Al2Ir2La (#129), (100) slab, t_film = 10.7 Å | HSE06 | calculated energy gap: 0.0 eV
NbCoP (Pnma), (100) surface, 12.1 Å film | HSE06 | calculated energy gap: 0.0 eV
Hf4ZrSe10 (C2/m) | HSE06+D3 | calculated energy gap: 1.1 eV
Al8Nb4ZrHf (#123) | r2SCAN | calculated energy gap: 0.0 eV
In3Ti4 (#176) | vdW-DF3-opt1 | calculated energy gap: 0.0 eV
ZnAuSrSi2 (#119), (100) slab, t_film = 6.4 Å | PBEsol | calculated energy gap: 0.0 eV
PdPt2Te6 (#162) | HSE06+D3(BJ) | calculated energy gap: 0.0 eV
BiLi2CsBr6 (#148), (11-20) slab, t_film = 3.5 Å | PBEsol | calculated energy gap: 1.3 eV